Computed values

Q: What does r²SCAN give for Mg3Rh2Ga7 in C2/c?
A: The principal EFG component V$_{zz}$ at the Rh site is -1.99 ×10²¹ V/m² and the asymmetry parameter of the electric field gradient at Rh is 0.58.

Q: What does r2SCAN+rVV10 give for Y$_{6}$ZnBi$_{2}$ in P$\bar{6}$2m, #189?
A: The principal EFG component V$_{zz}$ at the Zn site is -2.92 ×10²¹ V/m², the asymmetry parameter of the electric field gradient at Zn is 0.00, the magnitude of C$_{Q}$(Zn) is 8.62 MHz, the highest Zn NQR frequency is 2.59 MHz, the principal EFG component V$_{zz}$ at the Bi site is -1.14 ×10²¹ V/m² and the asymmetry parameter of the electric field gradient at Bi is 0.00.

Q: What does r2SCAN+rVV10 give for LiTl$_{2}$AgTe$_{2}$ in Ibam, #72?
A: The principal EFG component V$_{zz}$ at the Li site is -0.014 ×10²¹ V/m², the asymmetry parameter of the electric field gradient at Li is 0.22, the magnitude of C$_{Q}$(Li) is 0.013 MHz, the highest Li NQR frequency is 0.007 MHz, the principal EFG component V$_{zz}$ at the Tl site is 3.37 ×10²¹ V/m² and the asymmetry parameter of the electric field gradient at Tl is 0.08.

Q: What does r2SCAN+rVV10 give for BiAsTe$_{3}$ in P2$_{1}$/m, #11?
A: The principal EFG component V$_{zz}$ at the Bi site is -2.86 ×10²¹ V/m², the asymmetry parameter of the electric field gradient at Bi is 0.85, the magnitude of C$_{Q}$(Bi) is 29.2 MHz, the highest Bi NQR frequency is 4.56 MHz, the principal EFG component V$_{zz}$ at the As site is -3.04 ×10²¹ V/m² and the asymmetry parameter of the electric field gradient at As is 0.04.

Q: What does r2SCAN+rVV10 give for C$_{10}$H$_{6}$Cl$_{3}$NO$_{2}$S in P$\bar{1}$, #2?
A: The principal EFG component V$_{zz}$ at the N site is -9.01 ×10²¹ V/m², the asymmetry parameter of the electric field gradient at N is 0.03, the magnitude of C$_{Q}$(N) is 4.45 MHz, the highest N NQR frequency is 3.37 MHz, the principal EFG component V$_{zz}$ at the S site is 19.7 ×10²¹ V/m² and the asymmetry parameter of the electric field gradient at S is 0.39.

Q: What does r²SCAN give for KBaAmWO6 in F-43m?
A: The principal EFG component V$_{zz}$ at the K site is -0.052 ×10²¹ V/m², the asymmetry parameter of the electric field gradient at K is 0.08, the magnitude of C$_{Q}$(K) is 0.075 MHz, the highest K NQR frequency is 0.038 MHz, the principal EFG component V$_{zz}$ at the Ba site is -1.05 ×10²¹ V/m² and the asymmetry parameter of the electric field gradient at Ba is 0.04.

Q: What does r²SCAN give for Cu3GeO2(PO4)2 in P21/m?
A: The principal EFG component V$_{zz}$ at the Ge site is -8.64 ×10²¹ V/m², the asymmetry parameter of the electric field gradient at Ge is 0.86, the magnitude of C$_{Q}$(Ge) is 40.9 MHz and the highest Ge NQR frequency is 6.39 MHz.

Task: estimate the r2SCAN+rVV10 result for C$_{14}$H$_{15}$AlBCl$_{4}$NO$_{2}$ in P$\bar{1}$, #2.
Answer: principal EFG component V$_{zz}$ at the N site -1.61 ×10²¹ V/m², asymmetry parameter of the electric field gradient at N 0.57, magnitude of C$_{Q}$(N) 0.797 MHz, highest N NQR frequency 0.711 MHz, principal EFG component V$_{zz}$ at the Al site -0.38 ×10²¹ V/m² and asymmetry parameter of the electric field gradient at Al 0.70

Q: What does r²SCAN give for Sc2Mg2PtAuZn2 in P-4m2?
A: The principal EFG component V$_{zz}$ at the Sc site is -0.70 ×10²¹ V/m², the asymmetry parameter of the electric field gradient at Sc is 0.82, the magnitude of C$_{Q}$(Sc) is 3.72 MHz, the highest Sc NQR frequency is 0.739 MHz, the principal EFG component V$_{zz}$ at the Mg site is -0.18 ×10²¹ V/m² and the asymmetry parameter of the electric field gradient at Mg is 0.86.

Q: What does r2SCAN+U+rVV10 give for Fe$_{2}$PdCl$_{6}$ in C2/c, #15?
A: The principal EFG component V$_{zz}$ at the Fe site is 17.3 ×10²¹ V/m² and the asymmetry parameter of the electric field gradient at Fe is 0.20.

Q: What does r²SCAN give for SrY$_{3}$S$_{4}$ in Cmmm, #65?
A: The principal EFG component V$_{zz}$ at the Sr site is 0.80 ×10²¹ V/m², the asymmetry parameter of the electric field gradient at Sr is 0.76, the magnitude of C$_{Q}$(Sr) is 5.88 MHz and the highest Sr NQR frequency is 0.933 MHz.

Q: What does r²SCAN give for InTi$_{5}$S$_{8}$ in C2/m, #12?
A: The principal EFG component V$_{zz}$ at the In site is -2.95 ×10²¹ V/m², the asymmetry parameter of the electric field gradient at In is 0.74, the magnitude of C$_{Q}$(In) is 55.1 MHz and the highest In NQR frequency is 8.77 MHz.